Calculated properties

[r²SCAN+rVV10] cluster of 6 gold atoms on an octahedrally coordinated (1T) PtSe2 monolayer, energetically best arrangement flat on the substrate (remark: the flat form isn't level): shortest intracluster Au–Au distance = 2.65 Å, minimum distance to surface Se atoms = 2.55 Å, total Bader charge of the cluster = -0.16 e, net spin magnetization of the cluster by Hirshfeld partitioning = 0.0 Bohr magnetons, cluster adhesion energy referenced to the unrelaxed gas-phase cluster in its supported shape (positive means bound) = 3.19 eV